Computed values

Cd₃S₂Se (P3m1, no. 156), neutral cadmium self-interstitial, simulation box of 36 atoms; HSE06 (remark: doubtful: the step to a band edge, which was taken from another method's bands, may not hold here); calculated HOMO-LUMO energy gap ΔE_HL 0.459 eV
ZrSnS2Se2 (P3m1), Sb substituting for Sn, 1 in 4; AM05; calculated HOMO-LUMO energy gap ΔE_HL 0.000 eV
Mn2TeSe (R-3m), neutral Se-on-Mn antisite, 28-atom cell; PBEsol (remark: doubtful: the moment doesn't fit the electron count, so bands are partly filled on this k-mesh); calculated HOMO-LUMO energy gap ΔE_HL 0.000 eV
ZnCdC₄N₄S₄ (I4̄, no. 82), neutral carbon vacancy defect, simulation box of 28 atoms; HSE06@PBE; calculated HOMO-LUMO energy gap ΔE_HL 2.186 eV; M_tot per cell 2 μ_B; maximum local spin moment 0.410 μ_B
AlCuSiSe₄ (I4̄, no. 82), neutral aluminum vacancy defect, simulation box of 35 atoms; HSE06; calculated HOMO-LUMO energy gap ΔE_HL 0.134 eV; M_tot per cell 1 μ_B; maximum local spin moment 0.138 μ_B
alpha-NaS, bromine substituting for sulfur (site 2 of 2), x_Br = 16.7%; WC; calculated HOMO-LUMO energy gap ΔE_HL 0.000 eV
tsumoite (BiTe), indium substituting for bismuth (site 1 of 3), substituted fraction x = 1/18; HSE03; calculated HOMO-LUMO energy gap ΔE_HL 0.021 eV
YInO3 (R32), P substituting for O (site 1 of 2), 1 in 18; HSE06@PBE; calculated HOMO-LUMO energy gap ΔE_HL 1.043 eV; M_tot per cell 0.996 μ_B; maximum local spin moment 0.273 μ_B
Ga₂InN₃ (P6₃mc, no. 186), neutral indium vacancy defect, simulation box of 36 atoms; PBE; calculated HOMO-LUMO energy gap ΔE_HL 0.000 eV
Td-WSe₂, antimony substituting for selenium (site 4 of 4), x_Sb = 6.25%; GFN1-xTB (tight binding); calculated HOMO-LUMO energy gap ΔE_HL 0.000 eV
ZrPtS2Se2, Cl substituting for Se (next to 1 Pt and 2 Zr) in a sheet, 25% Cl; PBEsol; calculated HOMO-LUMO energy gap ΔE_HL 0.000 eV
W₂LaNaO₈ (C2, no. 5), neutral tungsten vacancy defect (site 1 of 2), simulation box of 24 atoms; HSE06@PBE; calculated HOMO-LUMO energy gap ΔE_HL 2.207 eV; M_tot per cell 2 μ_B; maximum local spin moment 0.308 μ_B
tetradymite-type Sb₂SeTe₂; LDA (remark: doubtful: the k-points may have missed a band edge, or a crossing of bands); calculated HOMO-LUMO energy gap ΔE_HL 0.067 eV
fluorite-type SrCl2 (Fm-3m), Se substituting for Cl, 25% Se; HSE06; calculated HOMO-LUMO energy gap ΔE_HL 0.000 eV
Sn3GeSi2N8 (Pm), C substituting for N (site 2 of 8), 6.25% C; HSE06; calculated HOMO-LUMO energy gap ΔE_HL 1.874 eV; M_tot per cell 1 μ_B; maximum local spin moment 0.409 μ_B
GaSb (I4̄m2, no. 119), neutral gallium vacancy defect, +3% biaxial strain in the (001) plane, 32-atom supercell; PBE; calculated HOMO-LUMO energy gap ΔE_HL 0.000 eV
InGa3N4 (P3m1), Sn substituting for Ga (site 3 of 3), 16.7% Sn; PBEsol; calculated HOMO-LUMO energy gap ΔE_HL 0.000 eV
ordered Sn₀.₇₅Ge₀.₂₅O₂ (Cmmm, no. 65), vanadium substituting for tin (site 1 of 2), substituted fraction x = 1/6; PBE; calculated HOMO-LUMO energy gap ΔE_HL 0.139 eV
ordered Ge₀.₂Si₀.₈ (C2/m, no. 12), neutral silicon vacancy defect (site 2 of 4), simulation box of 30 atoms; LDA; calculated HOMO-LUMO energy gap ΔE_HL 0.000 eV; calculated widest band gap in the vicinity of the Fermi level 0.201 eV; vs observed: Ge0.2Si0.8 (alloy, amorphous): optical gap = 1.62 eV (film, hydrogenated (a-Si1-xGex:H), glow discharge)
BiSb₃Se₂Te₄ (P1, no. 1), neutral tellurium vacancy defect (next to 1 Bi and 5 Sb), simulation box of 30 atoms; PBE+D3; calculated HOMO-LUMO energy gap ΔE_HL 0.124 eV
SnSi₅ (C2/m, no. 12), indium substituting for tin, x_In = 25%; LDA; calculated HOMO-LUMO energy gap ΔE_HL 0.000 eV
ordered Ge₀.₉Si₀.₁ (R3m, no. 160), neutral germanium vacancy defect (site 5 of 9), simulation box of 40 atoms; r2SCAN; calculated HOMO-LUMO energy gap ΔE_HL 0.000 eV
CdHgSTe (P3m1), As substituting for S (next to 1 Cd and 3 Hg), 1 in 8; PBEsol; calculated HOMO-LUMO energy gap ΔE_HL 0.000 eV
ordered AlP₀.₅Sb₀.₅ (R3m, no. 160), neutral phosphorus-on-aluminum antisite defect (next to 1 P and 3 Sb), simulation box of 28 atoms; HSE06@PBE; calculated HOMO-LUMO energy gap ΔE_HL 0.636 eV
Sn₃S₅Se (Cm, no. 8), arsenic substituting for sulfur (site 5 of 5), x_As = 10%; PBE+D3(BJ); calculated HOMO-LUMO energy gap ΔE_HL 0.000 eV
ordered InAs₀.₅Sb₀.₅ (R3m, no. 160), neutral indium vacancy defect (next to 3 As and 1 Sb), simulation box of 32 atoms; PBEsol; calculated HOMO-LUMO energy gap ΔE_HL 0.000 eV
NiSi₃P₄ (Fmm2, no. 42), thallium substituting for silicon (site 2 of 2), +0.75% (110) epitaxial strain, dopant fraction 1/12; PBEsol; calculated HOMO-LUMO energy gap ΔE_HL 0.000 eV
ordered Si₀.₅Ge₀.₅ (Pmma, no. 51), cobalt substituting for silicon, in-plane biaxial strain of -1.2%, (100) orientation (pseudocubic {110}), 1-in-16 substitution; LDA; calculated HOMO-LUMO energy gap ΔE_HL 0.000 eV
GeSi5 (P2/m), Al substituting for Ge, 1 in 4; PBEsol; calculated HOMO-LUMO energy gap ΔE_HL 0.000 eV
B₂SbAs (P4̄m2, no. 115), neutral arsenic vacancy defect, simulation box of 32 atoms; PBE+D3; calculated HOMO-LUMO energy gap ΔE_HL 0.000 eV
AlGaCu₂O₄ (C2/m, no. 12), neutral hydrogen at an interstitial site, +2.4% biaxial strain in the (101̄0) plane, 32-atom supercell; r²SCAN0 (remark: doubtful: the moment doesn't fit the electron count, so bands are partly filled on this k-mesh); calculated HOMO-LUMO energy gap ΔE_HL 0.000 eV; M_tot per cell 0.778 μ_B; maximum local spin moment 0.217 μ_B
Zn₂Mg₂SiGeS₈ (C2/m, no. 12), neutral sulfur vacancy defect (next to 1 Mg, 1 Si and 2 Zn), simulation box of 28 atoms; r2SCAN; calculated HOMO-LUMO energy gap ΔE_HL 0.000 eV